Simulation summary

compound & system & theory & remark & result \\
\hline
SiGe (F-43m) with Bi on 0.926% of the Si sites (2.2×10²⁰ cm⁻³) & ordered alloy, periodic array of neutral dopants, at the undoped r2SCAN lattice, no spin-orbit coupling & TASK on r2SCAN geometries & not checked against measurements; the Fermi level is uncertain & Fermi level above the conduction band edge 0.129 eV \\
heavily zirconium-doped β-Ga2O3 (C2/m) with dopants occupying 4.17% of the gallium sites (1.6×10²¹ atoms/cm³) & periodic neutral impurity centers of C1h symmetry, 6 O in the first coordination shell, pristine r2SCAN lattice vectors, non-SOC calculation & DFT-r2SCAN & not checked against measurements & Fermi level above the conduction band edge 1.311 eV \\
Si (Fd-3m) with Te on 1.85% of the Si sites (9.2×10²⁰ cm⁻³) & periodic array of neutral dopants, at the undoped r2SCAN lattice, no spin-orbit coupling & HSE06 on r2SCAN geometries & not checked against measurements & Fermi level above the conduction band edge (undoped host with as many electrons in jellium) 0.400 eV \\
InGaZnO4:Hf (R3m) at a doping concentration of 7.7×10²⁰ cm⁻³ (6.25% of Zn replaced) & crystalline, Ga and Zn in distinct layers, ordered neutral dopants, lattice constants fixed at pristine r2SCAN values, SOC neglected & TASK on r2SCAN geometries & not checked against measurements & Fermi level above the conduction band edge (undoped host with as many electrons in jellium) 1.341 eV \\
InGaZnO4 (space group R3m) doped with 1.4×10²¹ cm⁻³ F on 2.78% of the O sites & crystal with Ga and Zn in separate layers, periodic array of neutral dopants, site beside 1 Ga and 3 Zn, at the undoped r2SCAN lattice, site symmetry m, no spin-orbit coupling & DFT-r2SCAN & not checked against measurements; another form is close in energy, and other methods may prefer it & Fermi level above the conduction band edge 1.331 eV \\
P63mc 4H-SiC with 6.25% Sb occupancy of the Si sublattice (3.0×10²¹ cm⁻³) & neutral dopant in a periodic supercell, quasi-cubic site with 4 C neighbors, undoped r2SCAN lattice parameters, 3m site symmetry, without SOC & TASK on r2SCAN geometries & not checked against measurements; another form is close in energy, and other methods may prefer it & Fermi level above the conduction band edge (undoped host with as many electrons in jellium) 0.613 eV \\
β-Ga2O3 (C2/m) containing Si_Ga defects at 9.5×10²⁰ cm⁻³ (2.5% of all Ga sites) & ordered neutral dopants, site CN = 4 (O neighbors), undoped-host lattice (r2SCAN), w/o SOC & TASK on r2SCAN geometries & not checked against measurements & Fermi level above the conduction band edge (undoped host with as many electrons in rigid bands) 0.971 eV; density of states at the Fermi level (undoped host with as many electrons in rigid bands) 1.8e+21 per eV per cm³ \\
bulk SiGe (F-43m) in which 0.926% of the germanium sites are occupied by antimony (impurity density 2.2×10²⁰ cm⁻³) & periodically doped ordered alloy, neutral impurities, r2SCAN cell parameters from before doping, excluding SOC & LAK on r2SCAN geometries & not checked against measurements & Fermi level above the conduction band edge (undoped host with as many electrons in jellium) 0.103 eV \\